First-principles data

r²SCAN on a learned potential's paths run on CrB-type YGe in Cmcm, Ge migration by the vacancy mechanism, path: the easiest finished: activation barrier for hopping = 0.79 eV
HSE06 run on pekovite (SrSi2B2O8), (001) slab, top layer 2 Si, then 3 O, from the bulk band edges finished: EA = 1.29 eV
r2SCAN run on rutile GeO2 in #136, defect pair of a germanium monovacancy and a hydrogen interstitial (remark: the host may rearrange around v_Ge–H_i(+1); the host may rearrange around v_Ge–H_i(0); v_Ge–H_i can rearrange into a lower defect) finished: (+/0) charge transition level above the VBM = 0.11 eV
r2SCAN run on ScGe2 in Cmcm, (010) surface, ending in Sc over Ge and, on the other side, ending in 2 Ge over Sc finished: avg. surface energy γ_s = 1.28 J m⁻², half the trace of the mean surface stress tensor (tensile positive) = 0.2 N/m
r2SCAN run on Hf2Au in #139, neutral hafnium monovacancy, Hf-rich finished: defect formation energy without geometry optimisation = 3.72 eV
HSE06 run on beta-Ga2O3 in #12, defect pair of gallium-site germanium and a gallium monovacancy (remark: shallow levels aren't counted) finished: min. stable charge state = -2 e
r2SCAN run on HoAgPb in #186, (10-12) slab, top layer Pb, then Ho2Ag finished: electron work function = 4.01 eV
r²SCAN with HSE06 band edges run on ZrO2 in #137, sodium interstitial, defect formation energy minimized over growth conditions (remark: further charges may be stable) finished: ΔE_f(q = +1) with the Fermi energy at the VBM = -1.58 eV, ΔE_f(q = 0) with the Fermi energy at the VBM = 3.66 eV